Simulation summary

We ran PBEsol on AuNi2CuN [P4/mmm, No. 123] and found that its atomic volume is 11 Å3/atom.